Computed values

amorphous HfO2 with 6.7 F atoms/nm², surface Hf atom (bonded to 3 O and 3 F, and to O of the adsorbate; 2.7 Å below the adsorbate-free surface's top heavy atom) beside intact adsorbed EtOH, at a coverage of 0.84/nm²; HSE06 ΔSCF on r²SCAN+rVV10 geometries (remark: its lab check passed, but had no case like this; one small patch, and a learned potential made the glass; the surface is metastable, as it has a lower form; its calibration, in a metal, may not carry over; a bond of the surface opens; less sure for a transition metal in a compound); Hf 4f7/2 core ionization energy (relative to the vacuum level of the surface with no adsorbate, calibrated using one experimental peak) 22.60 eV